Simulation summary

- AlB2PAs2 [Imm2], -1% uniaxial strain along [010]: AK13 computed smallest direct gap 2.235 eV